Simulation summary

| Compound | System | Functional | Remark | Result |
|---|---|---|---|---|
| reaction N2* → 2 N* on Mo/Si-terminated tetragonal MoSi2(110) | - | optB88-vdW//rev-vdW-DF2 | the same calculation in rev-vdW-DF2 missed its lab check | forward activation barrier from the adsorbed reactant 1.16 eV; apparent activation energy relative to the gas-phase reactant 0.16 eV |
| bond-breaking step CH3CH2I* → CH2CH2I* + H* on fluorine-precovered rhodium (111), 9.9 F nm⁻² | 1.01 nm² cell | RPBE//rev-vdW-DF2 | the barrier may be too high, as the path starts above the reactants' lowest state | forward activation barrier from the adsorbed reactant 1.56 eV; reverse barrier height, E_b,rev, from products at infinite separation on the surface 0.57 eV; transition-state energy relative to that on the clean surface, both referenced to the gas phase 1.09 eV |
| the reaction Ni(EtCp)2* → Ni(cyclo[C(CHCH3)CHCHCHCH])(EtCp)* + H* on Al/Ni-terminated NiAl(110) precovered with 11.0 H per nm² | 1.64 nm² cell | rev-vdW-DF2 | this method missed its lab check on clean surfaces' barriers | forward activation barrier from the adsorbed reactant 1.16 eV; apparent activation energy relative to the gas-phase reactant 0.25 eV; transition-state energy relative to that on the clean surface, both referenced to the gas phase 0.42 eV |
| CH2C(CH)CH2* → CH2C(C)CH2* + H* on Al/Cu-terminated η2-CuAl(001) (axes b < c < a) | - | r²SCAN+rVV10//rev-vdW-DF2 | the same calculation in rev-vdW-DF2 missed its lab check | forward activation barrier from the adsorbed reactant 1.49 eV |
| reaction Ni(CH2CHCH2)(Cp)* → Ni(CH2CHCH)(Cp)* + H* on Si-terminated NiSi2(111) precovered with 2.6 N(CH3)2 per nm² | 1.15 nm² cell | r²SCAN+rVV10//rev-vdW-DF2 | the same calculation in rev-vdW-DF2 missed its lab check on clean surfaces' barriers | forward activation barrier from the adsorbed reactant 1.46 eV; apparent activation energy relative to the gas-phase reactant 0.01 eV |
| the reaction H2O2* → 2 OH* on Pt(111) | - | r²SCAN+rVV10//rev-vdW-DF2 | the same calculation in rev-vdW-DF2 missed its lab check | forward activation barrier from the adsorbed reactant 0.14 eV; apparent activation energy relative to the gas-phase reactant -0.52 eV |
| SiHI3* → SiHI2* + I* on the Si/Ti-terminated C54-TiSi2(131) surface (lattice parameters a < b < c) | - | optB88-vdW//rev-vdW-DF2 | the same calculation in rev-vdW-DF2 missed its lab check; it probably has a faster way to split; further bonds break past the saddle | forward activation barrier from the adsorbed reactant 0.04 eV; apparent activation energy relative to the gas-phase reactant -2.94 eV |
| surface reaction MoOCl4_ads → MoOCl3_ads + Cl_ads on Mo(321) with 7.2 × 10¹⁴ cm⁻² of preadsorbed CO | 1.11 nm² cell | rev-vdW-DF2 | this method missed its lab check on clean surfaces' barriers; the layer rearranges into a higher form than its reference, and a lower one may exist; it may split as it lands | forward activation barrier from the adsorbed reactant 0.34 eV |